When Cl substituting for Se in a sheet of PtSSe (1 in 12) is calculated with GGA-PBEsol, the ΔE$_{sub}$ is 0.74 eV.
We ran HSEsol on BaPtSn$_3$ [I4mm, No. 107] and found that its average DOS within approximately ±0.4 eV of the Fermi level is 0.296 states/eV per atom.
We ran GGA-PBEsol on the (001) surface of Ca4O3F2 [C2/m] (14.3 Å film) and found that its theoretical E$_{gap}$ is 4.02 eV.
When hydrogen incorporated on the oxygen sublattice (site 1 of 3) in moganite (silicon(IV) oxide) (1 in 24) is calculated with DD-RSH-CAM, the theoretical gap between the highest occupied and lowest unoccupied levels is 5.342 eV, the net spin magnetic moment per cell is 1 μ_B and the largest atomic spin magnetic moment is 0.141 μ_B.
When Mn substituting for Pt in NiAs-type PtSn [P63/mmc] (25% Mn) is calculated with r2SCAN+rVV10, the average DOS within approximately ±0.4 eV of the Fermi level is 0.370 states/eV per atom, the near-E$_F$ spin polarization is 1.47 %, the net spin magnetic moment per cell is 3.388 μ_B and the largest atomic spin magnetic moment is 3.749 μ_B.
When AgLa$_3$O$_6$ [P2/m, No. 10] is calculated with HSE, the theoretical E$_{gap}$ is 2.55 eV.
When an ultrathin sheet of Cl$_2$O$_4$Sr [Ccce, No. 68] (2 layers) is calculated with PBEsol+D3 (remark: doubtful), the hole conductivity effective mass (directional harmonic mean) is 2.899 m_0.
When aluminum incorporated on the hafnium sublattice in HfSi$_2$ (hafnium disilicide) [C2/c, No. 15] (1 in 10) is calculated with r2SCAN+SOC, the average DOS within approximately ±0.4 eV of the Fermi level is 0.258 states/eV per atom.
When VSn2O6 [C2/m] is calculated with LAK, the magnetic moment per atom is 0.11 Bohr magnetons per atom.
We ran r²SCAN on a neutral platinum vacancy in Ga$_2$PtZr [Pnma, No. 62] (32-atom cell, from the pure elements) and found that its energy of formation is 2.65 eV.
We ran DFT-LDA on AuCu$_2$Pd$_4$Sn [Amm2, No. 38] and found that its average DOS within approximately ±0.4 eV of the Fermi level is 0.358 states/eV per atom.
When arsenic incorporated on the silicon sublattice in SiSn$_3$Zr$_5$ [P6$_3$/mcm, No. 193] (1 in 4) is calculated with r²SCAN, the ΔE$_{sub}$ is -0.81 eV.
When neutral antisite lanthanum on the zinc sublattice (site 1 of 3) in Ag$_3$InLa$_2$Zn$_4$ [P$\bar{4}$m2, No. 115] (30-atom cell) is calculated with HSE, the average DOS within approximately ±0.4 eV of the Fermi level is 0.554 states/eV per atom.
We ran mBEEF on GaN$_4$Sc$_3$ (0 1 0) [C2/m, No. 12] (7.8 Å film) and found that its CBM depth below vacuum is 2.78 eV.
We ran r²SCAN on vanadium incorporated on the titanium sublattice (6-fold site) in Fe$_4$P$_4$Ti$_3$ [Immm, No. 71] (1 in 9) and found that its average DOS within approximately ±0.4 eV of the Fermi level is 0.651 states/eV per atom.
We ran GGA-PBEsol on cobalt incorporated on the copper sublattice in černýite (copper cadmium tin sulphide) (1 in 8) and found that its net spin magnetic moment per cell is 2.074 μ_B and its largest atomic spin magnetic moment is 1.634 μ_B.